Calculated properties

[r2SCAN+rVV10] bare Ru(0001), Cl atom (bonded to 3 Ru of the surface) of reacted SiMe2Cl2 (split into C2H6ClSi (on Ru) and Cl (on Ru)), coverage 0.99 per nm² (remark: other products may be lower): shortest adsorbate–surface Cl–Ru distance = 2.46 Å, largest Cl(adsorbate)–Ru(surface) bond distance = 2.49 Å, z − z(top heavy atom of the adsorbate-free surface) = 1.9 Å